Compound; Symmetry; System; Method; Remark; Result
cubic Y₂O₃; -; Y-site Au (Au_{Y}), Wyckoff 24d, CN = 6 (O), d_avg = 2.28 Å, μ_i = μ_i(elemental phase); r2SCAN with HSE06 band edges; not checked against measurements; "midgap formation energy 10.29 eV; most stable charge state with the Fermi level at midgap -2 e"
ZnInGaO4; R3m; Pt on Zn's site, with the pure elements as reservoirs; r2SCAN with HSE06 band edges; not checked against measurements; "midgap formation energy 3.87 eV; most stable charge state with the Fermi level at midgap 1 e"
rhombohedral Sb₂Te₃; No. 166; interstitial W atom (Wᵢ), using elemental reference phases for the atomic chemical potentials; r2SCAN+rVV10 with HSE06 band edges; "an unsure finite-size correction; a lower state may be missing; not checked against measurements"; "midgap formation energy 3.07 eV; most stable charge state with the Fermi level at midgap 2 e"
inverse spinel Zn₂SnO₄; No. 91; Zn-site Gd (Gd_{Zn}), 4c Wyckoff site, 4 O neighbors at an average of 1.99 Å, chemical potentials referenced to the elemental phases (Δμ_i = 0); DFT-HSE06; "the guest's 4f shell is frozen; not checked against measurements"; "midgap formation energy -5.09 eV; most stable charge state with the Fermi level at midgap 1 e; defect formation energy at the valence band maximum (q = +1) -6.76 eV"